Calculations on a W atom (bonded to 1 H at 1.86 Å and 5 Se at 2.50 to 2.53 Å; bonded to the added H; 3.1 Å into the monolayer WSe2 from the other interface) at a Se vacancy with added 2 H (charge -1; spin moment 1 μB; 2.0 Å into the monolayer WSe2 from the interface) in a stack of a-HfO$_2$-coated WSe$_2$ monolayer with PBEsol ΔSCF on HSE06+D3(BJ) geometries (remark: atoms' shifts narrowly missed their lab check; one small model of the interface) yield a ΔE$_B$^initial(W 4f) vs. the same atom without the defect of -0.56 eV and a final-state (screening) contribution to the W 4f binding energy shift relative to the same atom in the defect-free structure of 0.01 eV.

With r2SCAN+rVV10, we obtain for the reaction Si-O + H2S → Si-SH + H-O of one molecule with one Si-O bond in H-free amorphous silicon oxycarbide with 9 at.% C (Si$_{42}$C$_{10}$O$_{64}$ model) (at one 1.67 Å bond picked for a low transition state and for a low product, with the attacked Si bonded to 4 O, and the leaving O to 2 Si at an angle of 133° to the bond, before the molecule comes) (remark: the glass is a bond-switching model) a q$_{Bader}$(attacked Si) of 3.26 e and a Bader charge of the leaving oxygen of -1.61 e.